Computed values

According to transition-state theory on r²SCAN+rVV10, HfCl4 adsorbed on a full inhibitor layer of 1,3-dimethylimidazol-2-ylidene (bound by IMe + H* → C5H9N2*; 0.8 per nm²) on a-HfO$_2$ (6.7 OH/nm²) (1.19 nm² surface unit cell) (remark: not checked against measurements; one patch of a glass that a learned potential made; with estimated vibrations) has a Arrhenius activation energy of molecular desorption (250 °C) of 3.26 eV, a log10 of the prefactor of molecular desorption in s⁻¹ (250 °C) of 18.2, a log10 of the rate constant of molecular desorption in s⁻¹ (150 °C) of -20.7, a log10 of the rate constant of molecular desorption in s⁻¹ (250 °C) of -13.3 and a log10 of the rate constant of molecular desorption in s⁻¹ (350 °C) of -8.2.
At the transition-state theory on optB88-vdW//r²SCAN+rVV10 level, MoCl5 adsorbed on a full inhibitor layer of butanethiol (bound by BuSH → C4H9S* + ½ H2; 6.1 per nm²) on clean W(110) surface (1.48 nm² surface unit cell) (remark: not checked against measurements; each molecule is taken to wait as the bound ion; the adsorbed precursor is ionized, so this holds only at about one per cell; with estimated vibrations) shows a Arrhenius activation energy of molecular desorption (400 °C) of 1.36 eV, a log10 of the rate constant of molecular desorption in s⁻¹ (250 °C) of 3.7, a log10 of the rate constant of molecular desorption in s⁻¹ (400 °C) of 6.6 and a log10 of the rate constant of molecular desorption in s⁻¹ (550 °C) of 8.5.
At the transition-state theory on rev-vdW-DF2//r²SCAN+rVV10 level, MoCl5 adsorbed on a full inhibitor layer of aniline (bound by aniline → C6H6N* + ½ H2; 3.9 per nm²), less one molecule per cell, on bare Cu(100) (1.01 nm² cell) (remark: not checked against measurements; the inhibitors move aside, over an unknown barrier; with estimated vibrations) shows a Arrhenius activation energy of molecular desorption (400 °C) of 2.86 eV, a log10 of the rate constant of molecular desorption in s⁻¹ (250 °C) of -10.0, a log10 of the rate constant of molecular desorption in s⁻¹ (400 °C) of -3.8 and a log10 of the rate constant of molecular desorption in s⁻¹ (550 °C) of 0.1.
According to transition-state theory on r²SCAN+rVV10, MoO2Cl2 adsorbed on a full inhibitor layer of acetylacetone (enol) (bound by Hacac + OH* → C5H7O2* + H2O; 2.8 per nm²) on wurtzite-type CoO(0001) surface with a bridging OH coverage of 5.7 nm⁻² (model of the native oxide of Co) (1.40 nm² surface unit cell) (remark: not checked against measurements; with estimated vibrations) has a Arrhenius activation energy of molecular desorption (400 °C) of 2.47 eV, a log10 of the prefactor of molecular desorption in s⁻¹ (400 °C) of 17.7, a log10 of the rate constant of molecular desorption in s⁻¹ (250 °C) of -6.1, a log10 of the rate constant of molecular desorption in s⁻¹ (400 °C) of -0.8 and a log10 of the rate constant of molecular desorption in s⁻¹ (550 °C) of 2.6.